Relaxed structures from a DFT study of interstitial H in amorphous In-Ta oxide (In:Ta = 5:1)

They can include metastable forms and reference structures, such as a clean host or a free molecule. Learned potentials proposed many of the starting structures, and made any amorphous part.

A periodic cell (HIn50O100Ta10, charge +1), relaxed in r2SCAN:
161
Lattice="12.8012 0 0 0 12.8012 0 0 0 12.8012" pbc="T T T"
O 4.675 1.124 0.038
In 11.955 4.637 0.1
In 8.311 4.442 0.275
O 5.425 7.03 0.289
O 10.984 6.441 0.432
O 10.63 9.245 0.459
O 7.528 2.326 0.636
In 8.634 0.484 0.656
In 4.673 5.053 0.657
O 0.852 6.046 0.73
O 10.35 1.718 0.783
In 12.399 7.917 0.844
In 0.844 1.094 0.975
O 7.234 9.567 1.153
In 7.198 7.344 1.491
O 9.929 4.215 1.595
O 1.117 9.134 1.702
O 4.1 9.279 1.702
Ta 5.745 10.991 1.773
O 7.073 12.302 1.843
Ta 2.316 10.627 1.862
O 0.948 11.927 1.939
O 3.981 11.901 1.876
In 4.094 1.345 1.984
O 4.757 3.444 2.024
O 12.425 3.915 2.145
O 7.201 5.045 2.085
O 9.755 11.95 2.086
In 9.429 9.825 2.186
O 3.526 5.856 2.319
O 2.153 1.925 2.405
Ta 10.572 2.708 2.435
O 12.166 1.286 2.541
O 8.99 7.813 2.569
In 6.866 2.943 2.666
In 1.158 5.804 2.691
O 12.268 7.252 2.907
O 8.877 1.949 3.089
In 11.804 12.068 3.089
In 3.965 7.726 3.156
O 5.732 1.308 3.258
O 6.215 7.415 3.335
O 11.455 10.02 3.505
O 5.746 10.463 3.536
In 0.664 2.787 3.679
In 8.372 12.611 3.748
In 3.887 4.285 3.783
In 10.436 6.895 3.786
O 2.378 10.232 3.768
In 0.525 8.903 3.878
O 1.969 7.29 4.023
O 8.464 10.351 4.083
O 1.748 4.532 4.234
In 7.247 5.71 4.185
O 11.28 2.904 4.319
O 9.261 5.281 4.35
O 6.234 3.9 4.57
In 6.919 8.988 4.707
O 10.229 12.455 4.821
O 3.811 12.616 4.85
O 4.508 8.577 4.951
O 12.8 12.199 4.981
In 4.231 10.615 5.205
In 5.285 1.217 5.262
In 10.221 10.338 5.331
O 7.204 0.286 5.386
O 3.946 2.935 5.446
O 4.491 5.557 5.395
O 11.826 5.821 5.437
O 10.114 8.264 5.424
O 0.826 1.927 5.567
In 1.857 12.747 5.579
In 11.449 1.209 5.688
In 10.411 4.325 5.785
In 1.208 6.172 5.833
O 7.332 7.152 5.84
O 0.164 8.271 5.883
O 6.14 10.19 6.248
O 10.014 2.493 6.583
Ta 5.39 4.192 6.568
In 4.558 7.352 6.552
O 2.635 10.835 6.7
H 12.201 12.209 6.804
O 7.418 4.399 6.856
In 11.197 7.288 6.889
In 2.272 2.842 6.984
In 7.219 11.768 6.989
O 5.963 2.247 7.063
O 2.524 7.298 7.069
O 1.066 4.536 7.161
In 1.428 9.224 7.197
O 9.071 10.618 7.152
O 2.604 0.829 7.336
O 11.88 0.09 7.437
In 8.15 2.428 7.418
O 9.599 5.764 7.434
O 5.766 5.924 7.582
Ta 7.719 6.298 7.602
O 12.571 10.52 7.726
O 3.961 3.964 7.818
O 5.298 12.007 8.116
O 7.82 0.552 8.228
O 7.995 8.186 8.241
O 4.521 8.668 8.168
O 12.631 6.515 8.301
O 10.753 8.724 8.465
In 3.147 11.947 8.48
Ta 9.107 9.585 8.783
In 5.526 1.145 9.013
O 11.393 4.153 8.995
Ta 0.416 4.749 9.063
Ta 12.187 11.699 9.074
O 1.479 3.045 9.209
O 8.748 3.339 9.172
O 1.427 8.739 9.215
In 5.513 10.059 9.223
In 3.22 7.482 9.271
O 7.911 5.87 9.526
O 7.521 10.713 9.496
O 1.251 11.998 9.504
O 2.137 5.705 9.611
O 10.222 11.427 9.588
Ta 9.729 4.787 9.74
In 12.23 7.933 9.814
O 3.603 0.678 9.953
O 5.378 2.958 10.006
In 3.871 4.348 9.954
O 4.753 6.223 10.011
O 12.12 0.808 10.068
In 8.434 12.71 10.094
In 1.529 1.268 10.236
O 10.526 6.629 10.18
O 3.694 10.68 10.184
O 12.332 10.314 10.565
O 6.566 0.536 10.788
O 9.212 9.207 10.848
O 6.079 8.709 10.925
O 0.133 5.041 10.993
In 1.634 9.799 11.026
In 6.444 6.457 11.071
O 9.474 1.307 11.213
O 2.95 8.011 11.379
O 9.842 4.312 11.557
Ta 11.262 1.279 11.734
In 1.833 6.188 11.739
O 0.336 8.027 11.666
In 7.375 10.086 11.813
In 10.647 10.729 11.782
In 3.834 12.318 11.777
In 6.073 2.305 11.858
In 9.841 7.48 11.933
O 3.255 4.639 12.001
O 1.917 0.589 12.134
O 8.704 11.657 12.091
O 6.351 4.47 12.162
O 12.535 2.557 12.379
In 4.474 8.843 12.438
O 8.063 6.627 12.485
O 5.415 10.854 12.55
O 11.638 12.449 12.519
O 2.587 10.639 12.671

A periodic cell (HIn50O100Ta10, charge +1), relaxed in HSE06:
161
Lattice="12.8012 0 0 0 12.8012 0 0 0 12.8012" pbc="T T T"
O 4.659 1.109 0.028
In 11.981 4.621 0.077
In 8.284 4.437 0.264
O 5.452 7.041 0.296
O 11.011 6.415 0.423
O 10.637 9.233 0.455
O 7.496 2.307 0.627
In 8.611 0.468 0.702
O 10.319 1.693 0.742
In 4.705 5.074 0.67
O 0.866 6.005 0.744
In 12.399 7.9 0.854
In 0.802 1.039 0.952
O 7.248 9.571 1.153
In 7.217 7.358 1.497
O 9.824 4.169 1.625
O 1.137 9.098 1.707
O 4.102 9.276 1.693
Ta 5.723 10.993 1.78
Ta 2.313 10.609 1.861
O 0.937 11.884 1.931
O 3.968 11.896 1.886
O 7.052 12.292 1.87
In 4.059 1.37 1.955
O 4.72 3.468 2.026
O 12.311 3.788 2.06
O 7.164 5.04 2.083
O 9.745 11.918 2.104
In 9.413 9.82 2.181
O 3.576 5.911 2.344
O 2.11 1.893 2.357
Ta 10.565 2.683 2.39
O 12.141 1.226 2.515
O 9.033 7.808 2.543
In 6.859 2.934 2.659
In 1.305 5.92 2.68
O 12.303 7.248 2.92
O 8.841 1.883 3.059
In 11.805 12.047 3.116
O 5.669 1.349 3.248
In 4.024 7.769 3.18
O 6.253 7.431 3.345
O 11.478 10.018 3.542
O 5.724 10.432 3.528
In 0.643 2.79 3.622
In 3.901 4.298 3.795
In 10.462 6.92 3.796
O 2.381 10.223 3.762
In 8.391 12.601 3.765
In 0.537 8.909 3.896
O 1.738 4.533 4.142
O 2.014 7.323 4.072
O 8.464 10.323 4.09
In 7.267 5.713 4.176
O 11.26 2.872 4.286
O 9.278 5.321 4.354
O 6.236 3.925 4.566
In 6.911 8.997 4.736
O 10.235 12.431 4.839
O 3.812 12.612 4.901
O 4.534 8.577 4.987
O 0.01 12.246 4.987
In 4.232 10.617 5.227
In 5.286 1.22 5.253
In 10.201 10.324 5.339
O 7.173 0.249 5.361
O 4.473 5.551 5.416
O 10.153 8.261 5.433
O 0.841 1.968 5.526
O 3.958 2.945 5.451
O 11.83 5.817 5.46
In 1.857 12.781 5.585
In 11.458 1.208 5.684
In 10.42 4.317 5.744
O 7.359 7.15 5.84
In 1.2 6.197 5.851
O 0.184 8.265 5.896
O 6.138 10.216 6.247
O 10.013 2.504 6.555
Ta 5.395 4.189 6.568
In 4.537 7.343 6.576
O 2.638 10.828 6.715
H 12.192 12.204 6.808
O 7.413 4.397 6.864
In 11.198 7.277 6.909
In 2.275 2.857 6.978
In 7.217 11.78 6.995
O 5.976 2.242 7.057
O 2.521 7.314 7.091
O 1.098 4.561 7.161
In 1.422 9.232 7.219
O 9.057 10.603 7.162
O 2.569 0.845 7.345
O 11.866 0.081 7.435
In 8.168 2.437 7.432
O 9.597 5.767 7.44
O 5.773 5.928 7.564
Ta 7.725 6.299 7.594
O 12.571 10.522 7.725
O 3.982 3.954 7.828
O 5.296 12.018 8.129
O 7.846 0.553 8.211
O 8.009 8.181 8.242
O 4.538 8.66 8.192
O 12.639 6.521 8.313
O 10.751 8.719 8.477
In 3.143 11.957 8.475
Ta 9.107 9.581 8.795
In 5.508 1.154 9.012
O 11.409 4.183 9.02
Ta 0.433 4.751 9.068
Ta 12.186 11.69 9.075
O 1.43 3.034 9.191
O 8.768 3.371 9.153
O 1.43 8.74 9.233
In 5.505 10.07 9.237
In 3.221 7.495 9.287
O 7.915 5.886 9.524
O 7.516 10.707 9.502
O 1.246 12 9.479
O 2.162 5.7 9.62
O 10.219 11.408 9.591
Ta 9.732 4.811 9.737
In 12.233 7.929 9.824
O 3.587 0.676 9.946
O 5.346 2.944 10.028
In 3.917 4.392 9.963
O 4.78 6.257 10.011
O 12.123 0.781 10.055
In 8.425 12.707 10.085
In 1.513 1.261 10.214
O 10.534 6.647 10.201
O 3.693 10.694 10.185
O 12.336 10.314 10.568
O 6.567 0.557 10.757
O 6.086 8.728 10.941
O 9.205 9.206 10.866
O 0.165 5.05 10.996
In 1.625 9.783 11.045
O 9.487 1.323 11.129
In 6.464 6.476 11.075
O 2.956 8.014 11.394
O 9.808 4.343 11.549
Ta 11.239 1.262 11.704
In 1.843 6.191 11.747
O 0.337 8.019 11.678
In 7.379 10.098 11.827
In 10.64 10.718 11.779
In 3.8 12.317 11.768
In 6.061 2.29 11.858
O 3.296 4.693 12.007
In 9.847 7.471 11.955
O 1.894 0.594 12.114
O 8.697 11.677 12.095
O 6.35 4.472 12.154
O 12.504 2.54 12.33
In 4.491 8.836 12.438
O 8.068 6.635 12.496
O 11.617 12.438 12.496
O 5.41 10.848 12.566
O 2.571 10.643 12.671

A periodic cell (HIn50O100Ta10, charge -1), relaxed in r2SCAN:
161
Lattice="12.8012 0 0 0 12.8012 0 0 0 12.8012" pbc="T T T"
O 4.658 1.173 0.002
In 11.991 4.621 0.198
O 5.413 7.006 0.233
In 8.325 4.429 0.301
O 10.631 9.222 0.419
O 10.995 6.425 0.451
In 8.588 0.429 0.609
O 7.526 2.314 0.638
In 4.648 5.053 0.66
O 10.281 1.641 0.834
O 0.878 6.093 0.767
In 12.404 7.922 0.853
In 0.899 1.068 1
O 7.253 9.539 1.101
In 7.177 7.338 1.459
O 10.013 4.161 1.585
O 4.176 9.248 1.585
Ta 5.738 10.944 1.709
O 4.022 11.913 1.727
O 1.109 9.119 1.768
Ta 2.335 10.582 1.816
O 7.045 12.281 1.789
In 4.111 1.329 1.967
O 4.753 3.44 2.03
O 0.981 11.901 1.961
O 7.212 5.017 2.075
O 9.697 11.945 2.086
In 9.449 9.789 2.181
O 12.529 3.995 2.252
O 3.537 5.868 2.335
O 2.177 1.918 2.438
O 12.168 1.291 2.487
Ta 10.549 2.623 2.47
O 8.979 7.77 2.549
In 6.862 2.924 2.662
In 1.107 5.773 2.741
O 12.228 7.247 2.931
In 11.78 12.048 3.038
O 8.865 1.945 3.127
In 3.901 7.787 3.136
O 5.74 1.282 3.243
O 6.202 7.392 3.297
O 11.327 10.01 3.415
O 5.761 10.453 3.481
O 2.778 10.224 3.591
In 0.664 2.748 3.736
In 8.354 12.545 3.742
In 3.877 4.288 3.78
In 10.398 6.831 3.796
O 1.949 7.286 4.026
In 0.432 8.839 3.971
O 8.444 10.298 4.079
In 7.198 5.693 4.173
O 11.291 2.772 4.333
O 1.77 4.522 4.303
O 9.206 5.216 4.325
O 6.264 3.844 4.567
In 6.896 8.958 4.68
O 0.003 12.408 4.841
O 10.199 12.379 4.837
O 3.797 12.634 4.843
O 4.562 8.556 4.935
H 0.795 10.156 5.073
In 4.257 10.623 5.161
In 5.278 1.217 5.251
In 10.223 10.285 5.33
O 7.182 0.257 5.365
O 3.965 2.939 5.447
O 4.573 5.546 5.361
O 11.755 5.675 5.412
O 10.14 8.21 5.426
O 0.894 1.959 5.634
In 1.846 12.751 5.613
In 10.358 4.203 5.725
In 11.47 1.054 5.778
O 7.333 7.123 5.828
In 1.206 6.082 5.881
O 0.111 7.929 6.025
O 6.136 10.187 6.218
O 9.943 2.401 6.529
In 4.569 7.334 6.53
Ta 5.395 4.17 6.565
O 2.654 10.821 6.674
O 7.406 4.373 6.861
In 11.153 7.135 6.914
In 2.29 2.83 7.026
O 2.554 7.259 7.045
In 1.312 9.253 7.047
In 7.216 11.751 6.976
O 5.949 2.219 7.076
O 9.04 10.582 7.13
O 1.029 4.485 7.24
O 2.672 0.819 7.354
In 8.13 2.404 7.434
O 9.573 5.692 7.464
O 12.418 10.541 7.513
O 5.765 5.905 7.585
Ta 7.701 6.277 7.607
O 11.8 0.369 7.678
O 3.954 3.988 7.803
O 5.313 11.98 8.122
O 7.816 0.52 8.22
O 7.975 8.162 8.228
O 4.563 8.619 8.159
O 12.57 6.425 8.415
O 10.722 8.668 8.417
In 3.157 11.893 8.461
Ta 9.107 9.558 8.761
Ta 12.126 11.787 8.829
In 5.516 1.115 9.025
O 11.372 4.061 9.067
Ta 0.381 4.707 9.137
O 1.395 8.761 9.093
O 8.704 3.313 9.191
In 3.172 7.465 9.199
In 5.522 10.025 9.203
O 1.602 3.045 9.303
O 1.214 11.964 9.36
O 7.88 5.847 9.525
O 7.52 10.691 9.491
O 10.215 11.401 9.523
O 2.083 5.713 9.635
Ta 9.711 4.756 9.753
In 12.216 7.992 9.79
O 3.615 0.596 9.97
O 5.31 2.936 9.999
In 3.774 4.309 9.962
O 4.696 6.18 10.001
O 3.686 10.627 10.149
In 8.471 12.695 10.073
O 12.206 0.802 10.235
In 1.541 1.188 10.216
O 10.508 6.595 10.177
O 12.328 10.264 10.472
O 6.619 0.57 10.784
O 9.226 9.168 10.812
O 6.095 8.663 10.883
In 1.612 9.837 10.917
O 0.133 4.958 11.07
In 6.407 6.409 11.05
O 9.52 1.266 11.218
O 2.914 8.021 11.294
O 9.789 4.301 11.566
In 1.806 6.214 11.744
O 0.323 7.998 11.652
In 10.702 10.7 11.709
Ta 11.285 1.229 11.826
In 6.079 2.326 11.841
In 7.406 10.041 11.769
In 3.852 12.29 11.809
In 9.851 7.447 11.934
O 3.215 4.645 12.024
O 8.735 11.614 12.043
O 1.928 0.537 12.14
O 6.346 4.456 12.17
In 4.461 8.832 12.332
O 12.509 2.532 12.526
O 8.059 6.606 12.472
O 5.458 10.844 12.456
O 2.608 10.579 12.612
O 11.625 12.381 12.613

A periodic cell (HIn50O100Ta10, charge -1), relaxed in HSE06:
161
Lattice="12.8012 0 0 0 12.8012 0 0 0 12.8012" pbc="T T T"
O 4.665 1.155 0.004
O 5.431 6.999 0.246
In 8.335 4.414 0.326
In 12.094 4.62 0.252
O 11.041 6.39 0.438
O 10.631 9.2 0.402
In 8.525 0.377 0.612
O 7.508 2.297 0.647
In 4.643 5.062 0.664
O 10.213 1.553 0.814
O 0.951 6.194 0.765
In 12.416 7.92 0.848
In 0.877 1.069 1.009
O 7.228 9.533 1.085
In 7.192 7.354 1.464
O 10.083 4.071 1.593
O 4.146 9.242 1.565
Ta 5.707 10.93 1.696
O 4.006 11.909 1.723
O 1.085 9.148 1.764
Ta 2.314 10.591 1.809
O 7.008 12.264 1.805
In 4.082 1.335 1.95
O 4.718 3.457 2.033
O 0.961 11.906 1.965
O 7.257 4.983 2.088
O 9.662 11.914 2.098
O 12.779 4.083 2.214
In 9.471 9.779 2.181
O 3.574 5.886 2.36
O 12.12 1.276 2.47
O 2.154 1.872 2.453
Ta 10.461 2.502 2.468
O 9.01 7.773 2.522
In 6.811 2.923 2.649
In 1.19 5.806 2.732
O 12.24 7.26 2.934
O 8.803 1.88 3.129
In 3.908 7.811 3.138
In 11.786 12.033 3.06
O 5.683 1.308 3.243
O 6.231 7.383 3.3
O 11.307 10.019 3.42
O 5.737 10.414 3.454
O 2.776 10.23 3.576
In 0.669 2.8 3.726
In 3.898 4.306 3.806
In 10.419 6.863 3.799
In 8.336 12.483 3.752
O 1.969 7.315 4.017
In 0.437 8.831 3.976
O 8.432 10.262 4.084
In 7.221 5.694 4.176
O 11.282 2.796 4.265
O 1.812 4.553 4.341
O 9.226 5.261 4.325
O 6.263 3.869 4.555
In 6.869 8.957 4.689
O 0.008 12.445 4.842
O 10.197 12.366 4.833
O 4.567 8.546 4.94
O 3.795 12.628 4.876
H 0.749 10.174 5.044
In 4.236 10.616 5.152
O 7.148 0.213 5.342
In 5.272 1.21 5.252
In 10.196 10.275 5.33
O 4.577 5.542 5.391
O 11.767 5.676 5.435
O 10.187 8.212 5.433
O 3.989 2.943 5.459
O 0.891 1.993 5.612
In 1.846 12.783 5.604
In 10.372 4.212 5.682
In 11.465 1.052 5.777
O 7.334 7.125 5.832
In 1.23 6.082 5.898
O 0.144 7.92 6.042
O 6.113 10.211 6.194
O 9.935 2.414 6.463
In 4.579 7.334 6.543
Ta 5.402 4.165 6.57
O 2.646 10.817 6.675
O 7.406 4.371 6.851
In 11.175 7.127 6.923
In 2.289 2.846 7.025
In 7.198 11.747 6.982
O 5.969 2.211 7.074
O 2.575 7.263 7.055
In 1.312 9.259 7.065
O 9.02 10.564 7.131
O 2.66 0.837 7.338
O 1.047 4.499 7.264
In 8.149 2.4 7.424
O 9.573 5.704 7.469
O 12.439 10.55 7.529
O 5.775 5.901 7.586
Ta 7.706 6.275 7.602
O 11.751 0.353 7.673
O 3.973 3.971 7.816
O 5.31 11.991 8.143
O 7.847 0.51 8.192
O 7.993 8.15 8.226
O 4.59 8.609 8.176
O 12.575 6.424 8.437
O 10.723 8.667 8.418
In 3.146 11.911 8.449
Ta 9.107 9.55 8.765
Ta 12.122 11.792 8.831
In 5.501 1.126 9.034
O 8.733 3.334 9.142
O 11.389 4.078 9.11
O 1.404 8.76 9.099
Ta 0.392 4.704 9.161
In 3.181 7.474 9.2
In 5.499 10.037 9.228
O 1.567 3.036 9.301
O 1.206 12.008 9.328
O 7.876 5.853 9.522
O 7.507 10.674 9.486
O 10.205 11.38 9.52
O 2.104 5.715 9.64
Ta 9.704 4.772 9.747
In 12.216 7.995 9.785
O 3.602 0.594 9.97
O 5.282 2.928 10.026
In 3.806 4.343 9.967
O 4.716 6.203 10.019
O 3.663 10.642 10.137
In 8.465 12.686 10.052
O 12.204 0.797 10.241
In 1.529 1.193 10.219
O 10.512 6.602 10.188
O 12.336 10.284 10.462
O 6.636 0.605 10.758
O 9.222 9.154 10.816
O 6.095 8.664 10.895
In 1.606 9.821 10.926
O 0.176 4.948 11.101
In 6.428 6.397 11.066
O 9.532 1.26 11.155
O 2.926 8.037 11.294
O 9.695 4.324 11.546
O 0.317 8.021 11.636
In 1.825 6.234 11.733
In 10.694 10.676 11.69
Ta 11.258 1.202 11.82
In 6.073 2.326 11.848
In 7.405 10.027 11.768
In 3.817 12.295 11.809
O 3.234 4.677 12.021
In 9.865 7.418 11.951
O 8.713 11.609 12.026
O 1.923 0.59 12.149
O 6.347 4.452 12.195
In 4.482 8.805 12.335
O 8.067 6.609 12.494
O 5.436 10.834 12.45
O 12.446 2.511 12.566
O 2.564 10.617 12.608
O 11.595 12.351 12.583

A periodic cell (HIn50O100Ta10, charge -1), relaxed in r2SCAN:
161
Lattice="12.8012 0 0 0 12.8012 0 0 0 12.8012" pbc="T T T"
O 4.782 1.008 0.036
In 11.94 4.612 0.16
In 1.849 2.636 0.333
In 8.358 4.41 0.329
O 5.394 6.978 0.299
O 10.966 6.403 0.444
O 10.589 9.178 0.445
In 8.726 0.414 0.627
O 7.626 2.281 0.648
In 4.589 5.038 0.622
O 0.88 6.208 0.733
In 12.364 7.927 0.862
O 10.556 1.487 1.036
O 7.236 9.534 1.141
O 10.166 4.042 1.443
In 7.195 7.325 1.487
O 4.06 9.275 1.624
O 1.037 9.219 1.688
Ta 5.716 11.031 1.726
Ta 2.262 10.694 1.824
O 7.098 12.288 1.837
In 3.868 1.381 1.916
O 0.548 3.817 1.854
O 3.955 11.895 1.888
O 4.723 3.476 2.026
O 7.303 4.947 2.129
O 9.743 11.891 2.141
O 0.995 12.018 2.1
In 9.439 9.763 2.192
O 3.537 5.853 2.334
Ta 10.379 2.57 2.623
In 6.755 2.863 2.615
O 8.999 7.752 2.56
In 1.273 5.756 2.659
H 1.624 0.563 2.897
O 12.281 7.192 2.92
In 11.843 12.027 3.019
In 3.947 7.774 3.11
O 5.543 1.266 3.175
O 8.709 1.937 3.225
O 11.753 1.297 3.335
O 6.207 7.347 3.315
O 2.093 1.239 3.455
O 11.454 9.976 3.484
O 5.733 10.412 3.467
O 2.449 10.183 3.723
In 0.563 2.826 3.758
In 3.91 4.285 3.836
In 10.449 6.863 3.802
In 8.372 12.459 3.776
O 11.348 3.656 3.894
In 0.539 8.893 3.852
O 1.99 7.295 3.991
O 8.472 10.251 4.093
In 7.196 5.64 4.211
O 1.793 4.532 4.341
O 9.205 5.343 4.446
O 6.186 3.801 4.564
In 6.893 8.951 4.68
O 4.541 8.524 4.932
O 0.047 12.095 4.964
O 10.147 12.299 4.954
In 5.309 1.242 5.21
In 4.199 10.556 5.165
O 3.898 12.573 5.189
O 7.212 0.302 5.362
O 4.566 5.53 5.431
O 10.094 8.216 5.444
In 10.287 10.267 5.388
In 1.849 0.085 5.465
O 3.917 2.908 5.498
O 11.84 5.847 5.519
O 0.59 2.042 5.703
In 10.475 4.319 5.746
In 11.531 0.88 5.772
In 1.232 6.197 5.825
O 7.197 7.119 5.88
O 0.173 8.23 5.853
O 10.006 2.397 6.179
O 6.126 10.177 6.2
Ta 5.38 4.142 6.623
In 4.613 7.336 6.562
O 2.661 10.734 6.692
O 7.404 4.371 6.815
In 11.176 7.268 6.927
In 2.201 2.882 6.972
In 7.206 11.747 6.959
O 5.995 2.208 7.077
O 2.566 7.309 7.065
In 8.228 2.338 7.234
O 1.07 4.606 7.211
In 1.342 9.253 7.189
O 8.987 10.53 7.152
O 2.321 0.845 7.423
O 9.567 5.733 7.467
O 12.375 10.489 7.506
Ta 7.683 6.257 7.608
O 11.67 0.318 7.744
O 5.735 5.844 7.687
O 3.938 3.914 7.845
O 5.365 11.977 8.138
O 7.919 0.51 8.179
O 4.659 8.547 8.244
O 7.941 8.118 8.276
O 12.614 6.55 8.358
In 3.196 11.91 8.351
O 10.683 8.688 8.454
Ta 9.039 9.553 8.795
Ta 12.099 11.722 8.848
In 5.619 1.141 9.024
O 8.817 3.251 9.001
O 11.395 4.127 8.959
Ta 0.369 4.789 9.086
O 1.424 8.729 9.183
O 1.564 3.129 9.27
In 3.222 7.465 9.264
In 5.513 10.051 9.267
O 1.234 11.838 9.313
O 7.854 5.774 9.53
O 10.186 11.36 9.543
O 7.511 10.691 9.556
Ta 9.686 4.744 9.675
O 2.102 5.74 9.659
O 3.669 0.616 9.809
In 12.18 8.015 9.823
In 1.526 1.145 9.888
In 3.694 4.225 9.971
O 5.278 2.921 10.08
O 10.504 6.575 10.147
In 8.613 12.773 10.074
O 4.611 6.094 10.226
O 3.68 10.674 10.158
O 12.235 0.626 10.288
O 12.29 10.236 10.458
O 6.781 0.662 10.741
O 9.201 9.138 10.849
O 6.092 8.642 10.941
In 1.598 9.894 10.936
O 0.087 5.057 11.016
In 6.419 6.372 11.077
O 9.758 1.153 11.406
O 2.916 8.073 11.357
O 9.668 4.303 11.477
In 1.747 6.287 11.713
O 0.294 8.043 11.663
In 10.687 10.656 11.737
In 3.719 12.386 11.721
In 7.395 10.053 11.815
O 1.938 0.882 11.901
In 6.111 2.288 11.89
In 9.826 7.404 11.911
Ta 11.546 1.063 11.992
O 2.989 4.417 12.126
O 8.741 11.604 12.067
O 6.32 4.421 12.243
O 12.57 2.645 12.369
In 4.489 8.812 12.409
O 8.041 6.574 12.497
O 5.412 10.829 12.527
O 2.471 10.783 12.629
O 11.734 12.17 12.731

A periodic cell (HIn50O100Ta10, charge -1), relaxed in HSE06:
161
Lattice="12.8012 0 0 0 12.8012 0 0 0 12.8012" pbc="T T T"
O 4.803 0.963 0.013
In 11.962 4.602 0.179
In 8.352 4.388 0.322
O 5.418 6.959 0.309
In 1.844 2.616 0.37
O 11.007 6.396 0.42
O 10.597 9.173 0.431
In 8.692 0.385 0.63
O 7.605 2.26 0.648
In 4.594 5.037 0.626
O 0.922 6.251 0.744
In 12.374 7.926 0.859
O 10.497 1.461 1.018
O 7.263 9.519 1.133
O 10.172 4.011 1.413
In 7.216 7.33 1.489
O 4.044 9.255 1.62
O 1.02 9.229 1.69
Ta 5.693 11.017 1.722
Ta 2.25 10.691 1.834
O 7.074 12.268 1.849
In 3.885 1.397 1.88
O 0.543 3.855 1.855
O 3.951 11.885 1.892
O 4.737 3.504 2.037
O 7.343 4.926 2.132
O 0.988 12.002 2.131
In 9.428 9.763 2.172
O 9.725 11.873 2.152
O 3.555 5.865 2.348
O 9.03 7.755 2.54
Ta 10.363 2.549 2.602
In 6.754 2.875 2.622
In 1.293 5.768 2.656
H 1.609 0.602 2.888
O 12.281 7.198 2.921
In 3.945 7.78 3.121
In 11.84 12.028 3.07
O 5.522 1.307 3.177
O 8.7 1.933 3.22
O 11.749 1.302 3.285
O 6.234 7.341 3.313
O 5.719 10.365 3.444
O 2.053 1.277 3.457
O 11.467 9.987 3.515
O 2.443 10.154 3.718
In 0.534 2.853 3.761
In 3.915 4.296 3.842
In 10.458 6.893 3.811
In 8.367 12.438 3.777
O 11.319 3.642 3.874
In 0.536 8.88 3.857
O 1.988 7.29 3.994
O 8.464 10.228 4.088
In 7.225 5.65 4.198
O 1.795 4.535 4.327
O 9.225 5.379 4.454
O 6.194 3.85 4.563
In 6.874 8.948 4.684
O 4.547 8.504 4.941
O 10.156 12.296 4.941
O 0.051 12.151 4.986
O 3.884 12.546 5.114
In 5.287 1.214 5.207
In 4.191 10.54 5.17
O 7.17 0.243 5.332
In 1.856 0.147 5.409
In 10.243 10.261 5.374
O 3.942 2.914 5.491
O 4.531 5.523 5.456
O 11.85 5.839 5.54
O 10.135 8.219 5.456
O 0.555 2.083 5.708
In 10.479 4.321 5.721
In 11.523 0.887 5.803
In 1.241 6.204 5.83
O 7.229 7.116 5.872
O 0.2 8.228 5.866
O 10.001 2.414 6.183
O 6.118 10.187 6.183
Ta 5.386 4.139 6.609
In 4.594 7.331 6.579
O 2.712 10.689 6.728
O 7.4 4.363 6.827
In 11.19 7.261 6.94
In 2.205 2.898 6.977
In 7.192 11.744 6.965
O 6.006 2.194 7.065
O 2.566 7.31 7.083
O 1.097 4.627 7.223
In 1.357 9.25 7.207
O 8.978 10.522 7.157
O 2.411 0.866 7.313
In 8.239 2.346 7.263
O 9.566 5.737 7.475
O 12.419 10.491 7.544
Ta 7.685 6.259 7.595
O 5.744 5.851 7.661
O 11.606 0.292 7.754
O 3.963 3.9 7.849
O 7.962 0.494 8.148
O 5.358 11.986 8.147
O 7.963 8.11 8.267
O 4.672 8.534 8.269
In 3.174 11.941 8.335
O 12.624 6.556 8.378
O 10.688 8.689 8.457
Ta 9.04 9.548 8.797
Ta 12.103 11.727 8.858
In 5.578 1.155 9.013
O 8.837 3.274 8.996
O 11.407 4.152 8.975
Ta 0.379 4.791 9.094
O 1.529 3.112 9.238
O 1.442 8.736 9.202
In 3.227 7.467 9.278
In 5.484 10.063 9.284
O 1.221 11.939 9.26
O 7.855 5.787 9.522
O 7.494 10.664 9.549
O 10.178 11.339 9.559
Ta 9.686 4.768 9.667
O 2.123 5.731 9.671
O 3.635 0.631 9.791
In 12.184 8.028 9.821
In 1.497 1.172 9.935
In 3.729 4.255 9.972
O 5.249 2.907 10.103
In 8.604 12.762 10.056
O 4.637 6.109 10.222
O 10.515 6.587 10.158
O 3.66 10.703 10.164
O 12.214 0.645 10.295
O 12.316 10.257 10.468
O 6.781 0.688 10.685
O 9.199 9.126 10.852
O 0.116 5.034 11.029
O 6.089 8.637 10.951
In 1.599 9.842 10.985
In 6.438 6.364 11.083
O 9.73 1.146 11.385
O 2.932 8.057 11.376
O 9.63 4.328 11.46
In 1.754 6.272 11.719
O 0.299 8.043 11.655
In 10.677 10.647 11.723
In 3.683 12.391 11.705
In 7.397 10.033 11.815
O 1.943 0.892 11.911
In 6.113 2.269 11.884
In 9.832 7.391 11.919
Ta 11.502 1.064 11.991
O 3.008 4.436 12.129
O 8.72 11.597 12.06
O 6.321 4.408 12.245
O 12.553 2.621 12.409
In 4.511 8.775 12.425
O 8.049 6.572 12.505
O 5.416 10.786 12.543
O 2.449 10.794 12.638
O 11.697 12.174 12.701
